CdMgS$_{2}$ (P3m1), neutral Cd-site vacancy, 36-atom supercell by DFT (PBE) => mean outward shift of the defect site's first shell of neighbours -0.012 Å, largest shift of a host atom 0.129 Å
AgLi$_{5}$AlSn (R3m), neutral Ag on the Sn site, 32-atom supercell by DFT (PBEsol) => mean outward shift of the defect site's first shell of neighbours 0.001 Å, largest shift of a host atom 0.079 Å
In$_{4}$AlP$_{4}$As (Cm), neutral Al on the In site (site 3 of 4), 30-atom supercell by DFT (PBEsol) => mean outward shift of the defect site's first shell of neighbours -0.136 Å, largest shift of a host atom 0.160 Å
Mg8S7Se (P3m1), neutral S vacancy (site 1 of 7), 48-atom cell by DFT (PBEsol) => mean outward shift of the defect site's first shell of neighbours -0.227 Å, largest shift of a host atom 0.317 Å
GaAl$_{3}$B$_{2}$N$_{6}$ (Cm), neutral B-site vacancy (site 2 of 2), 36-atom supercell by DFT (PBEsol) => mean outward shift of the defect site's first shell of neighbours 0.364 Å, largest shift of a host atom 0.509 Å
InAl$_{2}$AsSb$_{2}$ (I$\bar{4}$m2), neutral As-site vacancy, 30-atom supercell by DFT (LDA) => mean outward shift of the defect site's first shell of neighbours -0.332 Å, largest shift of a host atom 0.550 Å
Ge$_{5}$Si$_{2}$C (P3m1), neutral C-site vacancy, 32-atom supercell by DFT (PBEsol) => mean outward shift of the defect site's first shell of neighbours -0.208 Å, largest shift of a host atom 1.421 Å
γ-tin(IV) nitride, neutral N-site vacancy, 28-atom supercell by DFT (r2SCAN) => mean outward shift of the defect site's first shell of neighbours -0.003 Å, largest shift of a host atom 0.140 Å
Ti$_{7}$NiSi$_{8}$ (Cm), neutral Si-site vacancy (site 6 of 6), 32-atom supercell by DFT (PBE) => mean outward shift of the defect site's first shell of neighbours -0.020 Å, largest shift of a host atom 0.281 Å
WMo3Te8 (P-6m2), neutral Te vacancy (site 4 of 4), 36-atom cell by rev-vdW-DF2 => mean outward shift of the defect site's first shell of neighbours 0.480 Å, largest shift of a host atom 1.765 Å
ZrTaC$_{2}$ (P4/mmm), neutral Ta-site vacancy, 32-atom supercell by DFT (PBE) => mean outward shift of the defect site's first shell of neighbours 0.118 Å, largest shift of a host atom 0.153 Å
B2 AlRh (Pm-3m), neutral Al-on-Rh antisite, 32-atom cell by DFT (PBEsol) => mean outward shift of the defect site's first shell of neighbours 0.059 Å, largest shift of a host atom 0.059 Å
ZrTiS2Se2 (P-3m1), neutral S-on-Se antisite, 24-atom cell by PBE+D3(BJ) => mean outward shift of the defect site's first shell of neighbours -0.024 Å, largest shift of a host atom 0.025 Å
BaSc$_{4}$Si$_{3}$ (P4/mmm), neutral Sc-site vacancy, 32-atom supercell by DFT (r2SCAN) => mean outward shift of the defect site's first shell of neighbours -0.064 Å, largest shift of a host atom 0.251 Å
B2 LuAu (Pm-3m), neutral Lu vacancy, 32-atom cell by DFT (PBE) => mean outward shift of the defect site's first shell of neighbours 0.151 Å, largest shift of a host atom 0.157 Å
Ru$_{2}$GeSi (P2$_{1}$), neutral Si-site vacancy, 32-atom supercell by DFT (PBE) => mean outward shift of the defect site's first shell of neighbours -0.035 Å, largest shift of a host atom 0.135 Å
Ge$_{3}$Si (P3m1), neutral Ge-site vacancy (site 6 of 9), 48-atom supercell by DFT (PBEsol) (remark: doubtful: the k-mesh, or the interpolation on it, may be too coarse) => mean outward shift of the defect site's first shell of neighbours -0.382 Å, largest shift of a host atom 0.403 Å
Cu$_{3}$Al (Pmmm), neutral Cu-site vacancy (next to 4 Al and 8 Cu), 32-atom supercell by DFT (r2SCAN) => mean outward shift of the defect site's first shell of neighbours -0.024 Å, largest shift of a host atom 0.066 Å
L12 TaCo$_{3}$ (Pm$\bar{3}$m), neutral Ta-site vacancy, 32-atom supercell by DFT (PBEsol) => mean outward shift of the defect site's first shell of neighbours -0.102 Å, largest shift of a host atom 0.102 Å
Ba$_{2}$TiSnO$_{6}$ (Amm2), neutral Sn on the Ti site, 40-atom supercell by DFT (PBEsol) => mean outward shift of the defect site's first shell of neighbours 0.102 Å, largest shift of a host atom 0.132 Å
Ba$_{3}$Zr$_{2}$O$_{7}$ (I4/mmm), neutral Ba-site vacancy (9-fold site), 24-atom supercell by DFT (PBEsol) => mean outward shift of the defect site's first shell of neighbours 0.063 Å, largest shift of a host atom 0.132 Å
tetragonal PbTiO3 (P4mm), neutral O vacancy (1-fold site), 30-atom cell by DFT (PBEsol) => mean outward shift of the defect site's first shell of neighbours 0.418 Å, largest shift of a host atom 0.544 Å
rhombohedral GeSe (R3m), neutral Se-on-Ge antisite, 32-atom cell by DFT (PBEsol) => mean outward shift of the defect site's first shell of neighbours 0.093 Å, largest shift of a host atom 0.181 Å
MgZn$_{4}$O$_{5}$ (I$\bar{4}$), neutral Mg on the Zn site, 40-atom supercell by DFT (PBEsol) => mean outward shift of the defect site's first shell of neighbours -0.004 Å, largest shift of a host atom 0.015 Å